Calculated properties

According to PET-OMat-S (machine-learned potential), a Hg substitutional on In (next to 2 Sb and 2 Te) in AgIn3Sb2Te2 (P-4m2) (on 1 of 12 sublattice sites) has a substitution energy of 0.69 eV.

At the SevenNet-l3i5+D3(BJ) (machine-learned potential) level, a Si substitutional on Ge in MgLa2GeO6 (R-3) (on 1 of 4 sublattice sites) shows a substitution energy of -2.95 eV.

At the DFT-PBEsol level, Sn substituting for Te in stannite Cu2HgSiTe4 (I-42m) (1 in 16) shows a substitution energy of 1.21 eV.

According to DFT-PBEsol, a F substitutional on N (site 1 of 2) in Zr3CN2 (P-6m2) (on 1 of 12 sublattice sites) has a substitution energy of -0.26 eV.

According to TM, an Ag substitutional on Hg (next to 4 Te) in Hg4STe3 (P-4m2) (on 1 of 16 sublattice sites) (remark: doubtful: it includes the strain energy of another functional's geometry) has a substitution energy of 0.50 eV.

At the DFT-PBEsol level, a Si substitutional on As in La4Ge2As (I-42d) (on 1 of 4 sublattice sites) shows a substitution energy of 1.62 eV.

According to SevenNet-l3i5 (machine-learned potential), a Cd substitutional on Au in Be12Au (I4/mmm) (on 1 of 4 sublattice sites) has a substitution energy of 1.10 eV.

According to DFT (r2SCAN), a P substitutional on B in LaRu2In2B (P4/mmm) (on 1 of 4 sublattice sites) has a substitution energy of -0.83 eV.

At the MACE-MPA-0 (machine-learned potential) level, a Li substitutional on Mn in MnFeCo3Ni3 (Pmmm) (on 1 of 4 sublattice sites) shows a substitution energy of 0.63 eV.

According to DFT (r2SCAN), a Sb substitutional on Ag in Ag2HgSnSe4 (Pmn2_1) (on 1 of 8 sublattice sites) (remark: doubtful) has a substitution energy of 1.21 eV.

According to hybrid DFT (HSE06), Nb substituting for Mo in Ti6MoFe (I4/mmm) (1 in 4) (remark: doubtful: it includes the strain energy of another functional's geometry) has a substitution energy of 1.03 eV.

According to DFT-PBEsol, a Ga substitutional on Ge (next to 1 Ge and 3 Si) in SnGeSi4 (P3m1) (on 1 of 6 sublattice sites) has a substitution energy of -0.09 eV.

At the r²SCAN+rVV10 level, a Fe substitutional on Ti in MgAgAs-type TiPtGe (on 1 of 8 sublattice sites) shows a substitution energy of 2.85 eV.

At the hybrid DFT (HSE06) level, a Hf substitutional on Ti in Ti2WAl (Fm-3m) (on 1 of 16 sublattice sites) shows a substitution energy of 0.45 eV.

According to DFT (r2SCAN), a Ge substitutional on Al (site 2 of 4) in In2Al4As5Sb (P3m1) (on 1 of 16 sublattice sites) has a substitution energy of 1.83 eV.

At the hybrid DFT (HSE06) level, a Cu substitutional on Ag (5-fold site) in BaAg3Sn (I4mm) (on 1 of 15 sublattice sites) (remark: doubtful: it includes the strain energy of another functional's geometry) shows a substitution energy of 0.24 eV.

At the hybrid DFT (HSE06) level, a Se substitutional on As (site 2 of 2) in InGa2P2As (P3m1) (on 1 of 6 sublattice sites) (remark: doubtful) shows a substitution energy of 0.76 eV.

According to DFT (r2SCAN), an In substitutional on Ag in AgCu7 (Cmmm) (on 1 of 4 sublattice sites) has a substitution energy of -0.23 eV.

According to hybrid DFT (HSE06), a Be substitutional on Ga in zinc-blende GaSb (on 1 of 16 sublattice sites) (remark: doubtful: it includes the strain energy of another functional's geometry) has a substitution energy of 0.91 eV.

According to DFT-PBEsol, a Hf substitutional on Ta (6-fold site) in ZrTa2 (P6_3/mmc) (on 1 of 24 sublattice sites) has a substitution energy of 0.45 eV.

According to MACE-MPA-0 (machine-learned potential), a Br substitutional on S (site 4 of 4) in Pb2SnS2Se (Pm) (on 1 of 8 sublattice sites) has a substitution energy of -0.25 eV.

At the r²SCAN+D3(BJ)-ATM level, a Ge substitutional on As in CaCuAs (P6_3/mmc) (on 1 of 8 sublattice sites) (remark: doubtful) shows a substitution energy of 1.23 eV.

According to PET-OMat-S (machine-learned potential), a Ti substitutional on Cr (site 2 of 2) in Cr3C2 (Cmcm) (on 1 of 18 sublattice sites) has a substitution energy of -1.03 eV.

According to r²SCAN+D3(BJ)-ATM, an Al substitutional on Si in Ti3SiN2 (P6_3/mmc) (on 1 of 8 sublattice sites) has a substitution energy of 0.03 eV.